compound & symmetry & system & method & valence band maximum below the vacuum level [eV] & measured \\
\hline
10H-SiC & P3m1 & (11-20) slab, outermost layer SiC, subsurface SiC, from the bulk band edges & HSE06 & 6.46 & SiC (cubic, F-43m): ionisation energy 7 eV (photoemission threshold) \\